{"formula": "LaSbSc", "sg": "I4/mmm, tetragonal", "case": "isolated Rh solute atom", "xc": "r2SCAN+rVV10", "remark": "it replaces Sb", "dissolution energy at saturation [eV]": 0.94, "solute-induced volume change [Å³ per solute atom]": -9.9}
{"formula": "wurtzite GaN", "case": "complex formed by nitrogen-site carbon and gallium-site calcium", "xc": "HSE06 hybrid DFT", "remark": "C_N–Ca_Ga(+4) may not be converged; the host may rearrange around C_N(+3)", "pairing energy (C_N^{3+} + Ca_Ga^{+} -> (C_N–Ca_Ga)^{4+}, isolated defects minus complex) [eV]": 3.54}
{"formula": "(021) As2BaO6 surface", "sg": "C2/c, monoclinic", "case": "terminated by 3 O, with O beneath, from the bulk band edges", "xc": "r2SCAN meta-GGA", "ionisation energy [eV]": 7.6}
{"formula": "(110) Ga3Pt5 surface", "sg": "Cmmm, orthorhombic", "case": "terminated by half a plane of Pt, with Ga beneath", "xc": "r2SCAN meta-GGA", "azimuthally averaged tensile surface stress [N/m]": 0.5}
{"formula": "(001) NdNi2Si2 surface", "sg": "I4/mmm, tetragonal", "case": "terminated by half a plane of Nd, with Si beneath", "xc": "r2SCAN meta-GGA", "work function [eV]": 2.4}
{"formula": "(101) Ba2F2Mn2OSe2 surface", "sg": "I4/mmm, tetragonal", "case": "terminated by half a plane of Se, with Mn beneath, from the bulk band edges", "xc": "HSE06 hybrid DFT", "CBM depth below vacuum [eV]": 2.8}
{"formula": "(001) Ba2N3V surface", "sg": "Cmce, orthorhombic", "case": "N-terminated, with Ba beneath, from the bulk band edges", "xc": "r2SCAN meta-GGA", "CBM depth below vacuum [eV]": 1.8}
{"formula": "BaNi2O8P2", "sg": "R-3, rhombohedral", "case": "neutral barium monovacancy, Ba-rich regime", "xc": "r2SCAN+U", "energy of formation [eV]": 11.8}
{"formula": "HfMoN2", "sg": "Pnma, orthorhombic", "case": "dilute nitrogen-site oxygen", "xc": "r2SCAN meta-GGA", "remark": "with a chemical potential of -1.09 eV for the replaced atom", "solution enthalpy referenced to the pure solute element [eV]": -2.38}
{"formula": "ordered Hg0.25Cd0.75Se", "sg": "P-43m, cubic", "case": "selenium-on-mercury antisite defect, in the growth limit that most favours this defect", "xc": "r2SCAN+rVV10 with HSE06 band edges", "energy of defect formation with the Fermi level at the gap centre [eV]": 1.49}
{"formula": "monoclinic HfO2", "sg": "P2_1/c, monoclinic", "case": "complex formed by an oxygen monovacancy and an interstitial hydrogen atom", "xc": "r2SCAN meta-GGA", "(−/2−) CTL above the VBM [eV]": 4.58}
{"formula": "Gd2I2Sn", "sg": "P-3m1, trigonal", "xc": "r2SCAN+rVV10", "magnetic moment per atom [μ_B/atom]": 0.0}
{"formula": "Ca2PO3N", "sg": "Pnma", "case": "(100) surface, ending in O over Ca", "xc": "r2SCAN meta-GGA", "E − E_VBM of occupied surface states [eV]": 0.18, "bulk CBM minus lowest unoccupied surface-state energy [eV]": 1.77, "azimuthally averaged tensile surface stress [N/m]": 0.1}
{"formula": "O12Sc6Te", "sg": "R-3, rhombohedral", "case": "interstitial hydrogen atom, in the growth limit that most favours this defect", "xc": "r2SCAN with HSE06 band edges", "energy of defect formation with the Fermi level at the gap centre [eV]": 0.82}
{"formula": "(001) AlY5Zn4 surface", "sg": "P4/mmm, tetragonal", "case": "Y-terminated, with Zn, Y, Zn, Y, Zn, Y and Al beneath", "xc": "r2SCAN meta-GGA", "work function [eV]": 3.1}
{"formula": "GeO8Ti3", "sg": "C222, orthorhombic", "case": "oxygen-site chlorine, Wyckoff position 8l (0.25, 0.46, 0.75)", "xc": "r2SCAN with HSE06 band edges", "remark": "further charges may be stable", "number of unpaired electrons in the +1 charge state": 0.00, "number of unpaired electrons in the 0 charge state": 1}